Computed values

Formula	Space group	Functional	Formation energy referenced to the P-3m1 phases of Ba3FeTa2O9 and Ba3FeNb2O9 [meV per atom]	Poisson's ratio (Voigt–Reuss–Hill average)	Polycrystalline longitudinal sound velocity [km s⁻¹]	Speed of sound (shear waves, polycrystal) [km s⁻¹]	Debye characteristic temperature from elastic data [K]
Ba3FeTaNbO9	P3m1, trigonal	PBEsol	-0.550	0.281	5.984	3.303	461.5